Simulation summary

Within rev-vdW-DF2, CH adsorbed on C-precovered Rh(111) with 4.0 C atoms per nm² (surface cell area 1.01 nm²) is found to have a nearest surface Rh distance from adsorbate C of 1.94 Å and a carbon–hydrogen bond length in the adsorbate of 1.10 Å.